Simulation summary

According to DFT-PBEsol, polar orthorhombic (Pca21) Hf0.5Zr0.5O2 with Sc on 3.12% of the cation sites and Ta on 3.12% of the cation sites (stress-free, one quasi-random Hf15Zr15ScTaO64 cell, uniform polarization reversal with the polar and spacer layers swapping roles) (remark: not checked against measurements) has an energy of the reversed state relative to the start, with the dopants left in place of -0.2 meV per formula unit and a spontaneous polarization (half the charge switched along c) of 54.4 μC/cm². At the r²SCAN with HSE06 band edges level, interstitial C in HfZrO4 [P21] (an ordered alloy) (remark: a lower state may be missing; an unsure finite-size correction) shows a zero phonon line (electron capture at charge +4) of 2.92 eV, a relaxation energy (electron capture at charge +4) of 1.57 eV, a mean phonon energy (electron capture at charge +4) of 61 meV, a lower bound on the Huang Rhys factor (electron capture at charge +4) of 25.7, a classical barrier to nonradiative capture (electron capture at charge +4) of 0.29 eV and an emission width at 300 K (electron capture at charge +4) of 0.80 eV. At the rev-vdW-DF2//r²SCAN+rVV10 level, the reaction OH(surface) + HF(g) → F(surface) + H2O(g) on hydroxylated monoclinic ZrO2(-111) with a bridging OH coverage of 4.5 per nm², in which 0.8 OH per nm² have been replaced by F (1.33 nm² cell) (remark: not checked against measurements) shows a mean reaction energy (from zero up to this coverage) of -0.55 eV. According to scalar-relativistic CCSD(T), an isolated neutral Li–Fe atom pair (lowest electronic state found, relative to the separate atoms) (remark: not checked against measurements) has an interaction energy (0.07 Å apart) of 9739.8 eV, an interaction energy (0.1 Å apart) of 5734.7 eV, an interaction energy (0.125 Å apart) of 4028.1 eV, an interaction energy (0.15 Å apart) of 2969.4 eV, an interaction energy (0.2 Å apart) of 1745.0 eV and an interaction energy (0.25 Å apart) of 1086.1 eV. At the rev-vdW-DF2 level, the elementary step SiF(CH3)3* + * → SiF(CH3)2* + CH3* on Mo(110) (remark: this method missed its lab check; a lower path, on which other bonds change too, may exist) shows an activation barrier from the adsorbed reactant of 1.49 eV and an energy of the transition state relative to the gas-phase reactant of 0.95 eV. According to PBEsol ΔSCF on r²SCAN+rVV10 geometries, a C atom (bonded to 3 F and C; one of 2 alike) of intact adsorbed hexafluoroacetylacetone (enol) on bare NiSi(010), in the setting Pnma, whose b is the shortest axis (coverage 0.89 per nm²) (remark: its lab check passed, but had no case like this; the thin slab distorts; the surface is metastable, as it has a lower form) has a core-level C 1s binding energy (from the Fermi level, calibrated to one measured line) of 291.64 eV. According to r²SCAN+rVV10//rev-vdW-DF2, CH2OH* -> HCHO* + H* on δ-Ni2Si(100) with Ni termination, in the b < a < c setting (remark: not checked against measurements) has a reaction energy (each species adsorbed separately) of -0.07 eV. At the TASK level, an undercoordinated Si atom with three Si neighbours near the interface of a ZrO2/SiO2 stack on Si(001) (0.6 Å into the Si from interface 1, the upper (001) face of Si against SiO2) (remark: one site in one model; the same calculation in HSE06 failed its lab check) shows a transition level above valence band of Si (0/-1) of 0.51 eV. According to r²SCAN-D4//ωB97X-D3(BJ), the gas-phase dissociative electron attachment e⁻ + OsI4 → OsI3 + I⁻ (remark: not checked against measurements) has a thermochemical threshold energy at 0 K of -0.70 eV. At the HSE06-D3(BJ)//r²SCAN+rVV10 level, the reaction Mo(MeCp)(CO)2(NO) → Mo(MeCp)(CO)(NO)* + CO (Mo(MeCp)(CO)2(NO) = dicarbonyl(methylcyclopentadienyl)(nitrosyl)molybdenum) on SiOCH, modeled as methylated amorphous SiO2 with 2.8 Si-CH3 and 1.4 OH per nm² (1.45 nm² cell) (remark: r2SCAN+rVV10 missed its lab check on barriers; from a constrained structure, not a true saddle; one patch of a glass that a learned potential made; the slab may have a lower form) shows an activation barrier (from the adsorbed state) of 1.83 eV and a transition-state energy (relative to the separated reactants) of 0.91 eV. According to PBEsol + Kubo-Greenwood, chemical (antisite) disorder in PtSi [Pnma, orthorhombic] (long-range order parameter 0.76, where 1 is ordered and 0 random, atoms at rest, averaged over directions) (remark: not checked against measurements; the perfect host distorts too; part may come from the host's own distortion; the lattice partly rebuilt itself on relaxing; a cell changed shape, which a film might not allow) has a residual resistivity of 204 μΩ cm. At the DFT-r2SCAN level, an In atom (with a share of the trapped electrons; neighbours O at 2.13, 2.17, 2.29 and 2.42 Å; nearest metal Zn at 2.65 Å; 2.53 Å from the defect) at interstitial H (charge -1; as a hydroxyl; nearest metals In at 2.5 Å, Zn at 2.6 Å, In at 2.7 Å, In at 2.9 Å and In at 2.9 Å) in amorphous indium-zinc oxide (2:1 In:Zn) (remark: such values missed their lab check, which had only other elements; a learned potential made the glass; it may ionize in a larger cell; metals trap two of the electrons, and in HSE06 such forms are almost never as stable as charge +1; includes a lasting rearrangement of the glass) shows a quadrupole coupling C_Q of ¹¹⁵In of 304 MHz and a field-gradient asymmetry η of 0.82. According to r²SCAN+rVV10 with HSE06 band edges, interstitial Ti in wurtzite CdSe [P63mc] (remark: a lower state may be missing; a further charge may be stable) has a highest stable charge of 3 e and a lowest stable charge of 1 e. According to DFT-r2SCAN, Cl hopping between interstitial positions in Pt [Fm-3m, cubic] (at the highest saddle for diffusion in three dimensions, Cl next to 6 Pt) (remark: run without spin, though r2SCAN would give the crystal moments) has a Bader charge of Cl of -0.24 e and a Bader volume of Cl of 11.4 Å³. At the DFT-r2SCAN level, the prism-plane stacking fault with (11-20) fault plane in ZnO [P6_3mc, hexagonal] (with a shift of 1/2[1-101], repeated every 31 Å) (remark: not checked against measurements; a shift away from the gap comes only from the repetition) shows a theoretical band gap narrowing of 0.001 eV, a valence band edge relative to the perfect crystal's of 0.016 eV and a conduction band edge relative to the perfect crystal's of 0.015 eV. At the scalar-relativistic r²SCAN level, an isolated neutral V–In atom pair (lowest electronic state found, positive if the In end is positive) shows a dipole moment (0.6 Å apart) of -3.43 D, a dipole moment (0.7 Å apart) of -2.69 D, a dipole moment (0.8 Å apart) of -2.36 D, a dipole moment (0.9 Å apart) of -2.61 D, a dipole moment (1 Å apart) of -3.19 D and a dipole moment (1.1 Å apart) of -0.77 D.